DFT results

| Compound | System | Theory | Remark | Vertical level for charge 0 → -1 above the VBM of monolayer WS2 [eV] | Franck-Condon shift in the final state of the 0 → -1 charge transition [eV] | Vertical level for charge -1 → 0 above the VBM of monolayer WS2 [eV] | Franck-Condon shift in the final state of the -1 → 0 charge transition [eV] | ΔQ (0/-1) [amu^½ Å] |
|---|---|---|---|---|---|---|---|---|
| interstitial H near the interface of amorphous HfO2 on monolayer WS2 | 0.4 Å into the monolayer WS2 from interface 2, bonded to 1 O at charge +1, bonded to 1 Hf at charge -1 | HSE06+D3(BJ) | one site in one model; a metastable level; this method missed its lab check; includes rebonding | 1.87 | 0.63 | 0.22 | 1.03 | 5.2 |